{"compound": "AlH(ads) on Ir(111)", "method": "rev-vdW-DF2", "remark": "this method missed its lab check", "ΔEf vs. Al(s) and H2(g) [eV]": -1.72}